amorphous HfO2 on amorphous Al2O3, Hf atom (bonded to 6 O at 2.02 to 2.54 Å; 2.1 Å from the defect's centre; 4.7 Å into the amorphous HfO2 from the interface) at an O vacancy (charge +1; spin moment 1 μB; 3.1 Å into the amorphous HfO2 from the interface) in a stack by PBEsol ΔSCF on HSE06 geometries (remark: atoms' shifts narrowly missed their lab check; one small model of the interface; the frozen core made Hf's shifts 21% too large in test molecules) -> initial-state contribution to the Hf 4f core-level shift relative to the same atom without the defect 0.59 eV